r2SCAN gives VWRh₂ (space group P4/mmm) a real part ε1 of the complex permittivity for 633 nm light of 4.8 and an imaginary part of the dielectric constant at a wavelength of 633 nm of 46.
r2SCAN predicts that Cu₅Si (space group P4/mmm) has a real part ε1 of the complex permittivity for 633 nm light of -15 and an imaginary part of the dielectric constant at a wavelength of 633 nm of 19.
r2SCAN gives Sc₃Ni₄Al₂ (space group C2/m) a real part ε1 of the complex permittivity for 633 nm light of -1.2 and an imaginary part of the dielectric constant at a wavelength of 633 nm of 18.
r2SCAN gives Y₂MgN (space group P6₃/mmc) a real part ε1 of the complex permittivity for 633 nm light of -3.9 and an imaginary part of the dielectric constant at a wavelength of 633 nm of 10.